Calculated properties

When AsTe [Fm-3m] (-1% uniaxial strain along [001]) is calculated with HSE06, the cell volume per atom is 25.0 Å³ per atom.